Computed values

[DFT-r2SCAN] trigonal LiScSSe in P3m1: conduction-band effective mass = 1.11 m₀
[TASK] orthorhombic ordered RbCuTe0.5Se0.5 in Amm2: conduction-band effective mass = 0.43 m₀
[TASK] Cd2Hg2SeTe3 in R3m: conduction-band effective mass = 0.04 m₀
[DFT-r2SCAN] tetragonal NaK2OCl in P4/mbm (remark: doubtful): conduction-band effective mass = 0.43 m₀
[DFT-r2SCAN] monoclinic BaSr3Ca2S6 in Cm (remark: doubtful): conduction-band effective mass = 0.43 m₀
[DFT-PBEsol] trigonal ordered Cs0.5Rb0.5ZnP in P-3m1: conduction-band effective mass = 0.36 m₀
[DFT-PBEsol] monoclinic AgGaSO5 in C2/c: conduction-band effective mass = 0.40 m₀
[DFT (LDA)] rhombohedral BaPbTe2 in R3m: conduction-band effective mass = 0.23 m₀